First-principles data

Within DFT-r2SCAN, In5P3Te3 (#8) is found to have a net moment of 0.00 μB/atom. Within DFT-r2SCAN, Ce4MgN5 (#87) is found to have a net moment of 0.25 μB/atom. Within DFT-r2SCAN, Co2SiO4 (dicobalt silicate) (#62) is found to have a net moment of 0.21 μB/atom. Within r²SCAN+rVV10, LaTe (P63/mmc) is found to have a net moment of 0.00 μB/atom. F2O3Te2 (#2) was studied in r²SCAN+D4, where its net moment equals 0.00 μB/atom. ordered Li2Ge1.5Si0.5O5 (#1) was studied in DFT-r2SCAN, where its net moment equals 0.00 μB/atom. Within vdW-DF-cx, BiInSeS2 (Pnma) is found to have a net moment of 0.00 μB/atom. Within DFT-r2SCAN, Al7Bi4CrO18 (#3) is found to have a net moment of 0.00 μB/atom.